First-principles data

Within r²SCAN+rVV10 shifted to the HSE06 gap, C$_{21}$H$_{16}$NOP in P$\bar{1}$, triclinic is found to have a static refractive index n(0) of 1.87, a high-frequency dielectric constant of 3.50, a refractive index at 589 nm of 1.95, a Δn (long-wavelength limit) of 0.262, a birefringence Δn at 589 nm of 0.334 and an Abbe number V$_d$ of 13.

Within r²SCAN+rVV10 shifted to the HSE06 gap, Rb$_2$NiPt$_2$S$_4$ in Fmmm, orthorhombic is found to have a static refractive index n(0) of 2.45, a high-frequency dielectric constant of 5.98, a refractive index at 589 nm of 2.76, a Δn (long-wavelength limit) of 0.147, a birefringence Δn at 589 nm of 0.303 and a direct absorption onset at α = 1 μm⁻¹ of 2.12 eV.

Within r²SCAN shifted to the HSE06 gap, Ag$_3$Ga(PO$_4$)$_2$ in C2/m, monoclinic is found to have a static refractive index n(0) of 1.87, a high-frequency dielectric constant of 3.51, a refractive index at 589 nm of 1.90, a Δn (long-wavelength limit) of 0.021, a birefringence Δn at 589 nm of 0.023 and an Abbe number V$_d$ of 39.

MgSi$_{16}$O$_{32}$ in P2/m, monoclinic was studied in r²SCAN shifted to the HSE06 gap, where its static refractive index n(0) equals 1.51, its high-frequency dielectric constant equals 2.28, its refractive index at 589 nm equals 1.56, its Δn (long-wavelength limit) equals 0.012, its birefringence Δn at 589 nm equals 0.019 and its Abbe number V$_d$ equals 11.

LiCaN in Pnma, orthorhombic was studied in r²SCAN shifted to the HSE06 gap, where its static refractive index n(0) equals 2.25, its high-frequency dielectric constant equals 5.08, its refractive index at 589 nm equals 2.43, its Δn (long-wavelength limit) equals 0.101, its birefringence Δn at 589 nm equals 0.103 and its direct absorption onset at α = 1 μm⁻¹ equals 2.81 eV.

BiCdSe$_2$I in C2/m, monoclinic was studied in r²SCAN shifted to the HSE06 gap + spin-orbit coupling, where its static refractive index n(0) equals 3.21, its high-frequency dielectric constant equals 10.3, its refractive index at 589 nm equals 4.13, its Δn (long-wavelength limit) equals 0.394, its birefringence Δn at 589 nm equals 0.994 and its direct absorption onset at α = 1 μm⁻¹ equals 1.70 eV.

Ba$_2$CrNpS$_6$ in C2/m, monoclinic was studied in r²SCAN shifted to the HSE06 gap, where its static refractive index n(0) equals 3.06, its high-frequency dielectric constant equals 9.38, its refractive index at 589 nm equals 2.94, its Δn (long-wavelength limit) equals 0.051, its birefringence Δn at 589 nm equals 0.204 and its direct absorption onset at α = 1 μm⁻¹ equals 1.13 eV.

CaYb(CN$_2$)Br$_2$ in Cm, monoclinic was studied in r²SCAN shifted to the HSE06 gap + spin-orbit coupling, where its static refractive index n(0) equals 1.96, its high-frequency dielectric constant equals 3.84, its refractive index at 589 nm equals 2.08, its Δn (long-wavelength limit) equals 0.239, its birefringence Δn at 589 nm equals 0.268 and its direct absorption onset at α = 1 μm⁻¹ equals 2.67 eV.